Computed values

TiNbSiGe in Pmm2 by DFT (PBE) => volumetric mass density 6.260 g/cm³, average nearest-neighbor distance 2.634 Å, a 3.629 Å, unit cell dimension b 3.805 Å, unit cell dimension c 4.638 Å, average distance d$_{avg}$ from Nb to the 12 nearest atoms 2.861 Å
Hf$_{2}$Zr$_{2}$NbVN$_{6}$ in P3m1, superlattice period 2 + 2 by DFT (PBE) => volumetric mass density 9.445 g/cm³, average nearest-neighbor distance 2.217 Å, a 3.186 Å, unit cell dimension c 30.70 Å, average distance d$_{avg}$ from V to the 6 nearest atoms 2.164 Å, average distance d$_{avg}$ from Nb to the 6 nearest atoms 2.243 Å
ordered Zn$_{0.5}$Hg$_{0.5}$S in Pmn2$_{1}$ by DFT (PBEsol) => volumetric mass density 6.196 g/cm³, average nearest-neighbor distance 2.374 Å, a 3.940 Å, unit cell dimension b 6.948 Å, unit cell dimension c 6.463 Å, average distance d$_{avg}$ from Zn to the 4 nearest atoms 2.345 Å
TiNbCuRuAl$_{4}$ in P$\bar{4}$m2, superlattice period 2 + 2 by DFT (PBE) => volumetric mass density 5.645 g/cm³, average nearest-neighbor distance 2.729 Å, a 3.884 Å, unit cell dimension c 16.11 Å, average distance d$_{avg}$ from Ru to the 12 nearest atoms 2.761 Å, average distance d$_{avg}$ from Cu to the 12 nearest atoms 2.803 Å
CoAgCu$_{2}$ in I4/mmm by DFT (PBEsol) (remark: not the ground state) => volumetric mass density 9.748 g/cm³, average nearest-neighbor distance 2.584 Å, a 3.754 Å, unit cell dimension c 7.105 Å, average distance d$_{avg}$ from Co to the 12 nearest atoms 2.608 Å
In2B2N2SbAs in R3m, 1 + 1 superlattice by DFT (PBEsol) => volumetric mass density 6.206 g/cm³, average nearest-neighbor distance 1.859 Å, a 3.536 Å, unit cell dimension c 35.28 Å, average distance d$_{avg}$ from Sb to the 3 nearest atoms 2.255 Å, average distance d$_{avg}$ from As to the 3 nearest atoms 2.175 Å
TaSnC$_{2}$ in P3m1, superlattice period 2 + 2 by DFT (PBEsol) => volumetric mass density 9.049 g/cm³, average nearest-neighbor distance 2.112 Å, a 3.466 Å, unit cell dimension c 11.42 Å, average distance d$_{avg}$ from Ta to the 4 nearest atoms 2.100 Å, average distance d$_{avg}$ from Sn to the 4 nearest atoms 2.159 Å
3R-MoSe$_{2}$ by PBE+D3(BJ) => volumetric mass density 7.135 g/cm³, average nearest-neighbor distance 2.528 Å, a 3.284 Å, unit cell dimension c 18.98 Å, average distance d$_{avg}$ from Se to the 3 nearest atoms 2.528 Å [experimental value: a = 3.292, c = 19.392 Å (3R); MoSe2 (hexagonal, P63/mmc): density 6.9806 g/cm³ (single crystal)]